DFT results

crystal; symmetry; theory; result
AlAu5In; P4/mmm, tetragonal; DFT-PBEsol; "lowest optical phonon at the zone centre (negative if imaginary) 51.10 cm⁻¹; resistivity from phonons at 300 K (in the basal plane) 10.82 μΩ cm; resistivity from phonons at 300 K (along c) 10.24 μΩ cm; electron-phonon coupling constant λ 0.483; electrons' mean free path at 300 K 9.993 nm"
GaPtV6; Pm-3, cubic; OFR2; volume 13.4 Å³ per atom